surface reaction cyclo[CH(SiI)CHCHCHCH]* → cyclo[CH(Si)CHCHCHCH]* + I* over the Si-terminated (110) plane of Mo5Si3 by harmonic transition-state theory on optB88-vdW//rev-vdW-DF2 (remark: the same calculation in rev-vdW-DF2 missed its lab check on barriers; a bond is so stretched that an adsorbate may be little more than its pieces; the barrier may be far too high, as the path may not begin at the reactant's lowest pose) => log10 of the rate constant of the forward reaction in s⁻¹ at 200 °C 8.0, log10 of the rate constant of the forward reaction in s⁻¹ at 300 °C 8.9, log10 of the rate constant of the forward reaction in s⁻¹ at 400 °C 9.5
cyclo[CH(O)CHCHCHCHCH]* → cyclo[CCHCHCH(O)CHCH]* + H* on Ir(100) by harmonic transition-state theory on r2SCAN+rVV10//rev-vdW-DF2 (remark: the same calculation in rev-vdW-DF2 missed its lab check on barriers) => log10 of the rate constant of the forward reaction in s⁻¹ at 200 °C 7.9, log10 of the rate constant of the forward reaction in s⁻¹ at 300 °C 8.7, log10 of the rate constant of the forward reaction in s⁻¹ at 400 °C 9.2, log10 of the site-normalized backward rate constant in s⁻¹ at unit coverages, 300 °C 6.7
the reaction RuCl4* → RuCl3* + Cl* on Ru(0001) precovered with 4.9 C2H5 per nm², 1.02 nm² cell by harmonic transition-state theory on optB88-vdW//rev-vdW-DF2 (remark: the same calculation in rev-vdW-DF2 missed its lab check on clean surfaces' barriers; the layer rearranges into a higher form than its reference, and a lower one may exist; the layer has a lower arrangement that the search missed; the barrier may be too high, as the path starts above the reactants' lowest state; the search may have missed a lower arrangement of the layer; may be too fast, as any rise to the separated fragments isn't counted) => log10 of the rate constant of the forward reaction in s⁻¹ at 200 °C 2.8, log10 of the rate constant of the forward reaction in s⁻¹ at 300 °C 4.5, log10 of the rate constant of the forward reaction in s⁻¹ at 400 °C 5.7
CH3OH(ads) → CH3O(ads) + H(ads) on Al/Cu-terminated η2-CuAl(001) in the b < c < a axis setting by harmonic transition-state theory on r2SCAN+rVV10//rev-vdW-DF2 (remark: the same calculation in rev-vdW-DF2 missed its lab check on barriers) => log10 of the rate constant of the forward reaction in s⁻¹ at 200 °C 7.7, log10 of the rate constant of the forward reaction in s⁻¹ at 300 °C 8.6, log10 of the rate constant of the forward reaction in s⁻¹ at 400 °C 9.2, log10 of the site-normalized backward rate constant in s⁻¹ at unit coverages, 300 °C 2.2, reactive sticking coefficient at 300 °C (log10) 0.0
Al(CH3)3* + ZrF4* → Al(CH3)3F* + ZrF3* on the Al-terminated D023 ZrAl3(110) surface by harmonic transition-state theory on r2SCAN+rVV10//rev-vdW-DF2 (remark: the same calculation in rev-vdW-DF2 missed its lab check on barriers; the barrier may be too low, as DFT didn't follow the whole path) => log10 of the site-normalized forward rate constant in s⁻¹ at unit coverages, 200 °C -3.7, log10 of the site-normalized forward rate constant in s⁻¹ at unit coverages, 300 °C -0.6, log10 of the site-normalized forward rate constant in s⁻¹ at unit coverages, 400 °C 1.5, log10 of the site-normalized backward rate constant in s⁻¹ at unit coverages, 300 °C 7.4
reaction Ni(iPr-dad)2* → Ni(CH3CH(CH3)NCHCHNC(CH3)CH3)(iPr-dad)* + H* on Ni/Si-terminated NiSi(111) precovered with 1.3 N(CH3)2 per nm², 1.54 nm² cell, iPr-dad: 1,4-diisopropyl-1,4-diazabutadiene by harmonic transition-state theory on r2SCAN+rVV10//rev-vdW-DF2 (remark: the same calculation in rev-vdW-DF2 missed its lab check on clean surfaces' barriers; may be too fast, as any rise to the separated fragments isn't counted) => log10 of the rate constant of the forward reaction in s⁻¹ at 200 °C 7.4, log10 of the rate constant of the forward reaction in s⁻¹ at 300 °C 8.4, log10 of the rate constant of the forward reaction in s⁻¹ at 400 °C 9.1
reaction AlCpI* → AlI* + (Cp)* on Al/Rh-terminated RhAl(110) by harmonic transition-state theory on r2SCAN+rVV10//rev-vdW-DF2 (remark: the same calculation in rev-vdW-DF2 missed its lab check on barriers; an adsorbate's ring lies on the surface, and has nearly left its metal) => log10 of the rate constant of the forward reaction in s⁻¹ at 200 °C 9.4, log10 of the rate constant of the forward reaction in s⁻¹ at 300 °C 10.2, log10 of the rate constant of the forward reaction in s⁻¹ at 400 °C 10.7
CH3N(CH2)CH2CH(CH3)O* → CH3NCH2CH(CH3)O* + CH2* on the Al/Cu-terminated θ-CuAl2(101) surface by harmonic transition-state theory on rev-vdW-DF2 (remark: this method missed its lab check on barriers; the surface itself rearranges) => log10 of the rate constant of the forward reaction in s⁻¹ at 200 °C 2.4, log10 of the rate constant of the forward reaction in s⁻¹ at 300 °C 4.4, log10 of the rate constant of the forward reaction in s⁻¹ at 400 °C 5.8
the reaction TaCp2* → Ta(Cp)* + (Cp)* on N-terminated ε-TaN(10-11) by harmonic transition-state theory on RPBE//rev-vdW-DF2 (remark: only an estimate, as no saddle converged) => log10 of the rate constant of the forward reaction in s⁻¹ at 200 °C 2.2, log10 of the rate constant of the forward reaction in s⁻¹ at 300 °C 4.1, log10 of the rate constant of the forward reaction in s⁻¹ at 400 °C 5.5, log10 of the site-normalized backward rate constant in s⁻¹ at unit coverages, 300 °C 0.2
the reaction HCOOH* → HCOO* + H* on Rh(100) by harmonic transition-state theory on rev-vdW-DF2 (remark: this method missed its lab check on barriers) => log10 of the rate constant of the forward reaction in s⁻¹ at 200 °C 10.5, log10 of the rate constant of the forward reaction in s⁻¹ at 300 °C 11.0, log10 of the rate constant of the forward reaction in s⁻¹ at 400 °C 11.3, log10 of the site-normalized backward rate constant in s⁻¹ at unit coverages, 300 °C 4.7, reactive sticking coefficient at 300 °C (log10) 0.0
reaction AlO* → Al* + O* on the Al/Ru-terminated RuAl(110) surface by harmonic transition-state theory on r2SCAN+rVV10//rev-vdW-DF2 (remark: the same calculation in rev-vdW-DF2 missed its lab check on barriers; the slab's lower magnetic state isn't used) => log10 of the rate constant of the forward reaction in s⁻¹ at 200 °C 10.7, log10 of the rate constant of the forward reaction in s⁻¹ at 300 °C 11.0, log10 of the rate constant of the forward reaction in s⁻¹ at 400 °C 11.3, log10 of the site-normalized backward rate constant in s⁻¹ at unit coverages, 300 °C 9.2
dissociation of adsorbed Ni(NO) into adsorbed Ni and adsorbed NO on the Al-terminated NiAl(100) surface by harmonic transition-state theory on RPBE//rev-vdW-DF2 => log10 of the rate constant of the forward reaction in s⁻¹ at 200 °C 1.9, log10 of the rate constant of the forward reaction in s⁻¹ at 300 °C 3.7, log10 of the rate constant of the forward reaction in s⁻¹ at 400 °C 5.1, log10 of the site-normalized backward rate constant in s⁻¹ at unit coverages, 300 °C -3.4